Computed values

Compound  Space group  Functional  Maximum current spin polarization in any direction (electron–phonon scattering only) [%]  Unsigned mean current spin polarisation with phonon scattering alone [%]  Electron-phonon resistivity at 300 K along the direction of highest conductivity [micro-ohm cm]
GdCo3B2  #191  PBEsol  0.00  0.00  6.85
L10-ordered MnGa  -  PBEsol  0.00  0.00  18.98